We ran DFT (r2SCAN) on LuOsB4 (Cmmm) and found that its total magnetic moment per atom is 0.00 μB/atom.

We ran hybrid DFT (HSE06) on LiScCu2Sb2 (R3m) and found that its D$_{calc}$ is 6.03 g/cm3.